Calculations on HfTi2Al [Cmcm] with r2SCAN meta-GGA yield a unscreened plasma energy of free electrons of 1.60 eV, a least unscreened plasma energy over polarisations of 1.44 eV, a lowest plasmon of 16.28 eV, a sunlight absorbed by an opaque piece of 42 %, a daylight through a 10 nm film of 20 % and a width of hyperbolic range of 0.00 eV.